Computed values

α-mercury(II) iodide (P42/nmc) | HSE06 | calculated electronic band gap: 2.0 eV; vs experiment: band gap 2.15 eV (298 K, direct)
BiMg2GaTe2 (P63/mmc) | HSE06 with spin-orbit coupling | HSE06 band gap including spin–orbit coupling: 0.00 eV | HSE06 topological band gap: 0.00 eV
PbCl2-type calcium fluoride | HSE06 | calculated direct band gap: 9.83 eV | density: 3.44 g/cm³ | energy relative to competing phases: 53 meV per atom; vs experiment: CaF2 (cubic, Fm-3m): density 3.18 g/cm³ (293 K); CaF2 (fluorite, Fm-3m): smallest direct gap 11.7 eV (single crystal, Γ15-Γ1 interband transition, above exciton peak, reflection spectra)
barium nitride hydride (Ba2NH) (R-3m) | DD-r2SCANH with spin-orbit coupling | calculated electronic band gap: 2.5 eV
B23Bi8GaS48 (P1) | r2SCAN, on the structure from r2SCAN+rVV10 | high-frequency dielectric constant calculated with r2SCAN: 5.53
LiRbSe (P4/nmm) | HSE06 | calculated direct band gap: 3.44 eV
Cd2CuMg3Sr3 (P-62m) | a learned potential, Reuss's bound at 300 K, on a structure that the potential relaxed and DFT didn't | Reuss bulk modulus at 300 K from a machine-learning interatomic potential: 28.9 GPa
Ac2ScAlO6 (Fm-3m) | r2SCAN+rVV10 | magnetic moment per atom: 0.0 Bohr magnetons per atom
rubidium silanide (RbSiH3) (R3m) | GW (G0W0 from r2SCAN) | calculated electronic band gap: 5.0 eV
La2Ru2I (P63/mmc) | PBEsol, from the Fermi surface | average unscreened plasma frequency: 2.25 eV
rhodium vanadate (RhVO4) (I41md), gap: own, wavelength: 589, thickness: 500 | r2SCAN | calculated energy of the absorption threshold above the fundamental gap: 0.50 eV | calculated Kane energy parameter of the lowest vertical band-to-band transition: 0.00 eV | polarization anisotropy of the absorption onset: 0.13 eV | absorption coefficient at 589 nm: 34.58 per μm | theoretical maximum solar cell efficiency for a film 500 nm thick: 6.4 % | refractive index at 589 nm: 2.80
Li3Sb(BO3)2 (P21/c) | r2SCAN | heat of formation: -2.2 eV atom⁻¹